formula & space group & case & theory & formation energy [eV/atom] & measured \\
\hline
As$_2$B$_3$CuS$_2$ & Pmn2$_1$ & - & r2SCAN & -0.03 & - \\
SnOsS & #14 & - & r2SCAN+rVV10 & -0.12 & - \\
KTlO$_2$ & #166 & - & r2SCAN & -1.17 & - \\
Co$_3$InSnGe & #65 & - & r2SCAN & 0.08 & - \\
CsI$_2$In & Fm$\bar{3}$m & - & r2SCAN+rVV10 & -1.10 & - \\
BeCr$_{12}$GeO$_{21}$ & #148 & - & r2SCAN+U & -2.32 & - \\
silicon triboride & #10 & - & r2SCAN & -0.04 & - \\
zirconium dioxide & #139 & - & PBE & -3.29 & ZrO2 (phase not stated): formation enthalpy = -258.2 kcal/mol (298 K) \\
TaMnNi$_2$ & #119 & - & PBE & -0.16 & - \\
Mn$_3$NiH$_6$ & #166 & - & r2SCAN & -0.04 & - \\
NaVO3 & P21/m & no spin & r2SCAN & -2.48 & NaVO3 (monoclinic, C2/c): formation enthalpy = -1145 kJ/mol (298 K) \\
KPtSb & #194 & - & r2SCAN+rVV10 & -0.41 & - \\